DFT results

Task: estimate the rev-vdW-DF2 result for rhombohedral N [R-3c, #167] (+1.2% shear strain between [1-100] and [11-20]).
Answer: average nearest-neighbor distance 1.111 Å, min. N–1NN distance 1.110 Å and d_max from N to its first coordination shell 1.111 Å

Q: What does DFT-r2SCAN give for hexagonal La6CoSn2 intermetallic [P-62m, #189] (+1.5% biaxial strain in the (0001) plane, other dimensions held)?
A: The average nearest-neighbor distance is 3.191 Å, the min. Co–1NN distance is 2.926 Å and the d_max from Co to its first coordination shell is 2.926 Å.

Q: What does r2SCAN+rVV10 give for CrBi3Se6S2 [C2/m] (on the lattice of CrSb3Se6S2)?
A: The average nearest-neighbor distance is 2.593 Å and the average of the 6 shortest interatomic distances from the Bi site is 2.780 Å.

Q: What does DFT-r2SCAN give for rhombohedral copper indium tin oxide (CuInSn2O6) [R3, #146] (+2% uniaxial strain along [11-20], other dimensions held)?
A: The average nearest-neighbor distance is 2.059 Å, the min. In–1NN distance is 2.148 Å and the d_max from In to its first coordination shell is 2.314 Å.

Task: estimate the DFT-r2SCAN result for tetragonal HfZnBi intermetallic [I4/mmm, #139] (+1.5% shear strain between [110] and [001]).
Answer: average nearest-neighbor distance 2.912 Å, min. Hf–1NN distance 2.903 Å and d_max from Hf to its first coordination shell 3.134 Å

Task: estimate the DFT-r2SCAN result for Be2Si2P3Sb [C2] (on the lattice of Be2Si2P3As).
Answer: average nearest-neighbor distance 2.175 Å and average of the 4 shortest interatomic distances from the Sb site 2.412 Å

Task: estimate the DFT-PBEsol result for orthorhombic lanthanum cadmium oxide (La2CdO4) [Cmce, #64] (on the lattice of La2CuO4).
Answer: average nearest-neighbor distance 2.137 Å and average of the 4 shortest interatomic distances from the Cd site 2.034 Å

Q: What does DFT-PBEsol give for CuAgGeS3 [Cm] (-2.25% biaxial strain in the (001) plane, other dimensions held)?
A: The average nearest-neighbor distance is 2.238 Å, the min. Ag–1NN distance is 2.437 Å and the d_max from Ag to its first coordination shell is 2.470 Å.

Task: estimate the DFT-r2SCAN result for Pb2SnTiO6 [R3m] (remark: doubtful).
Answer: average nearest-neighbor distance 2.079 Å and d_min(Pb–any atom) 2.476 Å

Q: What does DFT-r2SCAN give for kotulskite (PdTe) (+2.25% shear strain between [1-100] and [0001])?
A: The average nearest-neighbor distance is 2.786 Å, the min. Te–1NN distance is 2.784 Å and the d_max from Te to its first coordination shell is 2.839 Å.

Q: What does DFT-PBEsol give for tetragonal lanthanum manganese antimonide (LaMnSb2) [P4/nmm, #129] (on the lattice of YMnSb2)?
A: The average nearest-neighbor distance is 2.850 Å and the average of the 12 shortest interatomic distances from the La site is 3.237 Å.

Task: estimate the DFT-PBEsol result for monoclinic potassium sodium manganese chloride (KNaMnCl6) [C2, #5] (spins up-up-down).
Answer: average nearest-neighbor distance 2.412 Å

Q: What does DFT-r2SCAN give for MgCu4Sn-type MgYNi4 (+2% uniaxial strain along [110], other dimensions held)?
A: The average nearest-neighbor distance is 2.580 Å, the min. Mg–1NN distance is 2.854 Å and the d_max from Mg to its first coordination shell is 3.034 Å.

Task: estimate the DFT-r2SCAN result for hexagonal Ti5Pb3 intermetallic [P6_3/mcm, #193] (on the lattice of Ti5Sn3).
Answer: average nearest-neighbor distance 2.738 Å and average of the 11 shortest interatomic distances from the Pb site 2.928 Å